Calculated properties

With r²SCAN+rVV10, we obtain for orthorhombic Li4TiCuP3 (Imm2) a ΔEf of -0.8 eV/atom.
With r²SCAN, we obtain for trigonal Li4RuRhSi3 (P3m1) a ΔEf of -0.4 eV/atom.
With r²SCAN+rVV10, we obtain for monoclinic MoO3·2H2O (P2_1) a ΔEf of -1.5 eV/atom. In experiments on MoO3(H2O)2 (sidwillite, P21/c), the formation enthalpy is -1387 kJ/mol (298 K).
With HSE06+D3, we obtain for monoclinic BiInSe3 (P2_1/m) a ΔEf of -0.5 eV/atom.